- Ge(100)-(2×1), with one H on each dimer atom, after replacing 4.7 H per nm² by F, reaction H(surface) + HF(g) → F(surface) + H2(g), 1.28 nm² cell: r2SCAN+rVV10 (remark: this method missed its lab check on metals) cumulative average reaction energy up to this coverage, starting from zero -0.31 eV, average reaction energy from 3.1 per nm² to this coverage -0.22 eV
- initially bare GaN(10-10), after replacing 4.1 N per nm² by 3 F each, reaction N(surface) + 3/2 F2(g) → 3 F(surface) + 1/2 N2(g), 0.99 nm² cell: r2SCAN+rVV10 (remark: not checked against measurements) cumulative average reaction energy up to this coverage, starting from zero -11.11 eV
- 4H-SiC(0001̄) (top C atoms each bonded to one H) after replacing 1.0 H/nm² with F, reaction H(surface) + 1/2 F2(g) → F(surface) + 1/2 H2(g), 0.98 nm² cell: RPBE//r2SCAN+rVV10 (remark: r2SCAN+rVV10 missed its lab check on metals; on the hexagonally stacked one of this polytype's two terraces) cumulative average reaction energy up to this coverage, starting from zero -1.26 eV